First-principles data

Task: estimate the HSE06+D3 result for ScInTe3 [Cmc2_1] (uniaxially strained by -1.5% along [100]).
Answer: lattice parameter along the a axis 4.226 angstrom, cell parameter along the b axis 22.15 angstrom, length of lattice vector c 7.074 angstrom, crystal density 5.443 g/cm³, ⟨dNN⟩ 2.797 angstrom and minimum distance from Te to its nearest neighbors 2.734 angstrom

Q: What does DFT-LDA give for Fe7Cr6 [R-3m] ((0001) in-plane biaxial strain of +2%)?
A: The DOS within ~0.4 eV of EF is 1.536 states/eV per atom, the spin polarisation near the Fermi level is -0.38 % and the maximum local spin moment is 0.466 μ_B.